{"compound": "Mg4ZnCdO6", "space_group": "No. 6", "system": "-0.5% biaxial strain in the (001) plane", "method": "DFT (PBEsol)", "mean electron mass [electron masses]": 0.28}